DFT results

With AM05, we obtain for cubic InSn (Pm-3m) a formation energy of 0.01 eV/atom.
Calculations on rhombohedral Sc4InN5 (R-3m) (under biaxial strain of -0.8% in the (0001) plane) with BLYP yield a volume of 12.1 Å³/atom.